## first transition state in the aqueous cleavage of the Ge-Ge bond of GeH(OH)2-GeH3 (a cluster model of germanium) by F⁻ with NH4⁺, 3 further explicit waters, etchant at 1 mol/L, its parts already together, direct path with no adduct; at this point: Ge-F forms and Ge-Ge breaks
ωB97M-V/SMD//B3LYP-D4 results
Ge-Ge Wiberg bond order (bond to the leaving group): 0.17
intrinsic atomic orbital charge on the central Ge: 1.49 e
intrinsic atomic orbital charge on the leaving Ge: -0.36 e
Ge-F Wiberg bond order (forming bond): 0.57

## the second intermediate in the aqueous oxidation of the Ge-Ge bond of Ge(OH)2F-GeH3 (a cluster model of germanium) by peracetic acid, 3 further explicit waters, etchant at 1 mol/L, multistep oxidation; at this point: adduct
ωB97M-V/SMD//B3LYP-D4 results
Ge-Ge Wiberg bond order (bond to the leaving group): 0.88
intrinsic atomic orbital charge on the central Ge: 1.34 e
intrinsic atomic orbital charge on the leaving Ge: 0.23 e